crystal  system  theory  remark  result
amorphous In-Ga-Zn oxide (In:Ga:Zn = 2:1:1)  O atom (bonded to 1 Ga and 2 Zn; 3.35 Å from the defect) at an O vacancy (charge 0; the missing O was bonded to 3 In and 1 Zn; nearest metals Zn at 1.7 Å, In at 1.8 Å, In at 2.2 Å, In at 2.6 Å and Zn at 3.5 Å)  LAK on r2SCAN geometries  such values missed their lab check; a learned potential made the glass; the sign means little, as η is near 1  ¹⁷O QCC (C_Q) -3.57 MHz
amorphous ternary oxide containing gallium and zinc in a mole ratio of 2 to 1  O atom (bonded to 2 Ga and 1 Zn; 2.93 Å from the defect) at interstitial H (charge -1; as H on metal; nearest metals Zn at 1.7 Å, Zn at 1.8 Å, Zn at 1.9 Å, Ga at 3.1 Å and Ga at 3.5 Å)  DFT-r2SCAN  such values missed their lab check; a learned potential made the glass; usually not the lowest form at this charge; includes a lasting rearrangement of the glass  ¹⁷O QCC (C_Q) 5.47 MHz; asymmetry ηQ of the quadrupole coupling tensor 0.54
a-In–Ga–Zn–O with cation ratio In:Ga:Zn = 3:1:2  O atom (bonded to 1 Ga and 2 Zn; 2.62 Å from the defect) at interstitial H (charge -1; as H on metal; nearest metals Zn at 1.7 Å, In at 2.0 Å, Ga at 2.9 Å, Zn at 2.9 Å and Zn at 3.2 Å)  DFT-r2SCAN  such values missed their lab check; a learned potential made the glass; usually not the lowest form at this charge  ¹⁷O QCC (C_Q) 5.08 MHz; asymmetry ηQ of the quadrupole coupling tensor 0.47
InGaZnO4 with an amorphous structure  O atom (bonded to 2 In and 2 Ga at 1.87 to 2.38 Å), defect-free, quenched sample 3  DFT-r2SCAN  such values missed their lab check; a learned potential made the glass  ¹⁷O QCC (C_Q) -1.78 MHz; asymmetry ηQ of the quadrupole coupling tensor 0.29